Within DFT-LDA, PtMgIn intermetallic (F-43m) (remark: doubtful) is found to have an enthalpy of mixing ΔH_mix from the Fm-3m end members PtIn₂ and PtMg₂ of -51.56 meV atom⁻¹.